Computed values

Q: What does r2SCAN+rVV10 give for H-passivated Si(110) (one H per top Si atom) in which 4.8 H/nm² have been swapped for I (1.25 nm² slab cell) (remark: from a provisional projection)?
A: The average ICOHP of the I-Si bonds for added I coordinated to 1 Si is -5.25 eV and the ICOBI-derived mean bond order of I–Si bonds formed by added I having 1 Si in the first coordination shell is 0.93.